Simulation summary

With r2SCAN meta-GGA, we obtain for Ga9Zn5Ge5BN20 in No. 82 a lowest Grüneisen coefficient of Brillouin-zone-centre vibrations with frequencies exceeding 50 cm⁻¹ of -0.14, a Gruneisen parameter of the highest-frequency Gamma-point phonon of 1.14, a slope of wavenumber versus pressure for the highest mode at the Brillouin zone centre of 4.51 cm⁻¹ per GPa, an ω_max(Γ) without LO-TO splitting of 781 cm^-1, a pressure derivative of the highest Raman-active phonon frequency of 4.51 cm⁻¹ per GPa and a bulk modulus from hydrostatic compression of 198 GPa.
With r2SCAN meta-GGA, we obtain for Pd6NbCa in No. 225 a heat of formation of -0.51 eV per atom.